Task: estimate the SOGGA result for AgPSe [Pnma, orthorhombic].
Answer: formation energy -0.01 eV per atom

Q: What does HSE give for La2O2Te [I4/mmm]?
A: The theoretical smallest direct gap is 3.075 eV.

Q: What does WC give for ordered Sn<sub>0.5</sub>Ge<sub>0.5</sub>P [I-42d, tetragonal] (remark: doubtful: it includes the strain energy of another functional's geometry)?
A: The formation energy is 0.13 eV per atom.

Q: What does LDA give for CaYPS [R3m, rhombohedral]?
A: The formation energy is -2.03 eV per atom.

Q: What does r²SCAN give for Ta<sub>4</sub>NbW [C2/m, monoclinic] (-0.8% equibiaxial strain in (010))?
A: The lattice constant a is 10.31 Å, the lattice constant b is 3.291 Å, the lattice constant c is 6.525 Å, the density is 15.83 g/cm³, the mean distance to the nearest neighbour is 2.795 Å and the shortest distance from Nb to its first shell of neighbours is 2.821 Å.

Task: estimate the AM05 result for PbGeSi<sub>3</sub> [R3m, rhombohedral].
Answer: density of states within about 0.2 eV of the Fermi level 0.136 states/eV per atom

Q: What does MACE-MPA-0 (machine-learned potential) give for WNb<sub>3</sub>C<sub>3</sub> [R3m, rhombohedral] (remark: without LO-TO splitting)?
A: The highest zone-center phonon is 589 cm⁻¹.

Task: estimate the r²SCAN result for Pd<sub>4</sub>AuSn [C2/m, monoclinic] (ε_[001] = +1.5%, uniaxial).
Answer: lowest optical phonon at the zone centre (negative if imaginary) 93.34 cm⁻¹

Q: What does r²SCAN give for SrNiSn2Ge [I4mm]?
A: The resistivity from phonons at 300 K (in the basal plane) is 22.90 μΩ cm, the resistivity from phonons at 300 K (along c) is 25.97 μΩ cm, the electron-phonon coupling constant λ is 0.316 and the electrons' mean free path at 300 K is 9.716 nm.

Q: What does PET-MAD-S 1.6 (machine-learned potential) give for Co2HfSi2 [I4/mmm] (+1.5% biaxial strain in the (100) plane)?
A: The volume is 13.3 Å³ per atom.

Q: What does r2SCAN+SOC give for Ta2Co [I4/mcm] (-1% biaxial strain in the (110) plane)?
A: The energy relative to the unstrained cell is 3.079 meV/atom and the mean in-plane stress, positive in tension is -3.330 GPa.

Task: estimate the r²SCAN result for NaLi<sub>2</sub>F<sub>3</sub> [I4/mmm, tetragonal].
Answer: hole mass (harmonic mean over directions) 1.949 m_e

Task: estimate the GGA-PBEsol result for wurtzite beryllium telluride (+1.5% equibiaxial strain in (11-20)).
Answer: lowest optical phonon at the zone centre (negative if imaginary) 65.90 cm⁻¹, mean lattice thermal conductivity at 300 K 60.90 W/(m K), lattice thermal conductivity across the c axis at 300 K 62.15 W/(m K), lattice thermal conductivity along the c axis at 300 K 58.40 W/(m K) and mean lattice thermal conductivity at 300 K with a single isotope of each element 117.1 W/(m K)

Q: What does r2SCAN+D3(BJ)-ATM give for Sc<sub>2</sub>N [P6<sub>3</sub>mc, hexagonal]?
A: The density of states within about 0.2 eV of the Fermi level is 0.698 states/eV per atom.

Task: estimate the PET-MAD-S 1.6 (machine-learned potential) result for AuAgIn<sub>3</sub>Sn [Pmm2, orthorhombic].
Answer: volume 24.3 Å³ per atom

Q: What does HSE give for Ag<sub>3</sub>Bi [Pmmn, orthorhombic]?
A: The formation energy is 0.02 eV per atom.

Q: What does N12 give for LaYCdZn [P4mm, tetragonal]?
A: The density of states within about 0.2 eV of the Fermi level is 1.148 states/eV per atom, the mean Fermi velocity is 2.131 10⁵ m/s, the shear modulus (Hill average) is 22.32 GPa, the Young's modulus (Hill average) is 58.69 GPa, the elastic constant C11 is 66.48 GPa and the elastic constant C12 is 44.33 GPa.

Q: What does GGA-PBEsol give for Hf<sub>2</sub>NbNi<sub>6</sub>Ga<sub>3</sub> [Immm, orthorhombic]?
A: The formation energy is -0.52 eV per atom.

Q: What does HSE give for B<sub>5</sub>Bi<sub>2</sub>As<sub>2</sub>Sb [R3m, rhombohedral] (-1% equibiaxial strain in (0001))?
A: The theoretical band gap is 0.88 eV.

Q: What does rSCAN give for Cs2Ag2HfSe2S2 [C2]?
A: The electron effective mass is 0.36 electron masses.

Q: What does r²SCAN give for Ag<sub>2</sub>CaO<sub>4</sub> [I4<sub>1</sub>/a, tetragonal]?
A: The density is 5.990 g/cm³, the mean distance to the nearest neighbour is 2.064 Å, the lattice constant a is 5.939 Å, the lattice constant c is 10.06 Å and the mean distance from the Ca site to its 8 nearest neighbours is 2.482 Å.

Task: estimate the SCAN+rVV10 result for Ti<sub>5</sub>Ru<sub>3</sub> [P4/mmm, tetragonal].
Answer: formation energy -0.71 eV per atom

Task: estimate the r²SCAN result for BaV2F6 [P-31m] (remark: not the ground state).
Answer: lowest optical phonon at the zone centre (negative if imaginary) 72.13 cm⁻¹

Q: What does HSE give for FeCd2Ag [P4/mmm] (+3% biaxial strain in the (001) plane) (remark: doubtful; without LO-TO splitting)?
A: The highest zone-center phonon is 171 cm⁻¹.